| Formula | Case | Functional | Remark | Result |
|---|---|---|---|---|
| bare Au(111) substrate | ordered monolayer of the carboxylic acid C12H24O3 (R-COOH → RCOO* + ½ H2, R = 11-hydroxyundecyl) | BEEF-vdW on rev-vdW-DF2 geometries | not checked against measurements; without the herringbone reconstruction; a small difference, which magnifies errors | energy change per molecule added on taking the packing density from 3.92 to 4.58 per nm² (negative if energy is released) -1.2 eV; energy change per molecule added on taking the packing density from 4.58 to 5.49 per nm² (negative if energy is released) 1.1 eV |
| unfunctionalized AlN(10-10) | ordered monolayer of the phosphonic acid C12H11O3P (R-PO(OH)2 → RPO3H* + H*, R = biphenyl-4-yl, H* on a surface anion) | r2SCAN+rVV10 on rev-vdW-DF2 geometries | not checked against measurements; a small difference, which magnifies errors; at one density or more, protons moved, so the layer isn't quite the equation's product; at one density or more, the molecules pull a cation off the surface, and may etch it | energy change per molecule added on taking the packing density from 3.24 to 4.32 per nm² (negative if energy is released) -3.5 eV |
| bare w-ZnO(10-10) | ordered monolayer of the carboxylic acid C12H24O3 (R-COOH → RCOO* + H*, R = 11-hydroxyundecyl, H* on a surface anion) | r2SCAN+rVV10 on rev-vdW-DF2 geometries | not checked against measurements; a small difference, which magnifies errors | energy change per molecule added on taking the packing density from 2.98 to 3.98 per nm² (negative if energy is released) -2.4 eV; energy change per molecule added on taking the packing density from 3.98 to 4.47 per nm² (negative if energy is released) -2.2 eV |
| bare rutile SnO2(110) | ordered monolayer of the sulfonic acid C8H18O3S (R-SO3H → RSO3* + H*, R = octyl, H* on a surface anion) | BEEF-vdW on rev-vdW-DF2 geometries | not checked against measurements; sensitive to the slab's thickness; a small difference, which magnifies errors; at one density or more, not every molecule is bonded to the surface | energy change per molecule added on taking the packing density from 3.11 to 4.66 per nm² (negative if energy is released) -1.0 eV |